DFT results

tetragonal HoTiGe (space group P4/nmm) was studied in PBEsol+DMFT, where its maximum long-time d-shell magnetic moment in the paramagnetic phase equals 0.319 μB, its maximum equal-time d-shell moment equals 1.658 μB and its ratio of the quasiparticle effective mass to the band mass equals 1.231.
Arsenic incorporated on the silicon sublattice (As_Si) in Heusler-type trimanganese silicide (sublattice concentration 1/8) was studied in PBEsol+DMFT (remark: doubtful: the result may owe much to the strain of another method's geometry), where its maximum long-time d-shell magnetic moment in the paramagnetic phase equals 2.415 μB and its maximum equal-time d-shell moment equals 2.832 μB.
Within PBEsol+DMFT, hexagonal SnCo3Ge2 (space group P6/mmm) is found to have a maximum long-time d-shell magnetic moment in the paramagnetic phase of 0.060 μB, a maximum equal-time d-shell moment of 1.364 μB and a ratio of the quasiparticle effective mass to the band mass of 1.268.
Within PBEsol+DMFT, vanadium incorporated on the gold sublattice in A15 Ta3Au (space group Pm-3n) (dopant: V, 12.5%) is found to have a maximum long-time d-shell magnetic moment in the paramagnetic phase of 0.154 μB and a maximum equal-time d-shell moment of 1.843 μB.
The (110) surface of tetragonal Ti3VFe4 (space group P4/mmm) (4.1 Å thick) was studied in PBEsol+DMFT, where its maximum long-time d-shell magnetic moment in the paramagnetic phase equals 0.332 μB, its maximum equal-time d-shell moment equals 1.879 μB and its ratio of the quasiparticle effective mass to the band mass equals 1.330.
Within PBEsol+DMFT, the (110) surface of monoclinic CrFeSb4 (space group P2/m) (11.1 Å thick) is found to have a maximum long-time d-shell magnetic moment in the paramagnetic phase of 4.008 μB and a maximum equal-time d-shell moment of 4.137 μB.
Gold incorporated on the vanadium sublattice (Au_V) in tetragonal MgV2O4 (space group I41/amd) (sublattice concentration 1/8) was studied in PBEsol+DMFT, where its maximum long-time d-shell magnetic moment in the paramagnetic phase equals 1.917 μB and its maximum equal-time d-shell moment equals 2.160 μB.
tetragonal CaPdPtGe2 (space group I-4m2) was studied in PBEsol+DMFT, where its maximum long-time d-shell magnetic moment in the paramagnetic phase equals 0.022 μB and its maximum equal-time d-shell moment equals 0.702 μB.
Within PBEsol+DMFT, tetragonal ordered HfTa0.75Nb0.25N (space group I4mm) is found to have a maximum long-time d-shell magnetic moment in the paramagnetic phase of 0.098 μB, a maximum equal-time d-shell moment of 1.697 μB and a ratio of the quasiparticle effective mass to the band mass of 1.018.
The neutral helium interstitial (He_i) in cubic WCr4Al (space group F-43m) (24-atom host supercell) was studied in PBEsol+DMFT, where its maximum long-time d-shell magnetic moment in the paramagnetic phase equals 0.173 μB and its maximum equal-time d-shell moment equals 1.934 μB.
RhCoNiAl (space group I-4m2) was studied in PBEsol+DMFT, where its maximum long-time d-shell magnetic moment in the paramagnetic phase equals 0.982 μB and its maximum equal-time d-shell moment equals 1.629 μB.
Within PBEsol+DMFT, RbCuFCl2 (space group I4/mcm) is found to have a maximum long-time d-shell magnetic moment in the paramagnetic phase of 0.891 μB and a maximum equal-time d-shell moment of 0.952 μB.
Within PBEsol+DMFT, Mn substituting for Ti (14-fold site) in Ti6CoGa2 (space group P-62m) (16.7% Mn) is found to have a maximum long-time d-shell magnetic moment in the paramagnetic phase of 0.818 μB and a maximum equal-time d-shell moment of 2.219 μB.
Within PBEsol+DMFT, orthorhombic MgHfPd2 (space group Cmmm) is found to have a maximum long-time d-shell magnetic moment in the paramagnetic phase of 0.018 μB, a maximum equal-time d-shell moment of 0.708 μB and a ratio of the quasiparticle effective mass to the band mass of 1.008.
Within PBEsol+DMFT, cubic NiAlP (space group F-43m) is found to have a maximum long-time d-shell magnetic moment in the paramagnetic phase of 0.000 μB, a maximum equal-time d-shell moment of 0.937 μB and a ratio of the quasiparticle effective mass to the band mass of 1.074.
Within PBEsol+DMFT, nitrogen incorporated on the oxygen sublattice (N_O) (2-fold site) in monoclinic nickel(II) pyrovanadate (space group C2/m) (sublattice concentration 1/21) is found to have a maximum long-time d-shell magnetic moment in the paramagnetic phase of 1.854 μB and a maximum equal-time d-shell moment of 1.900 μB.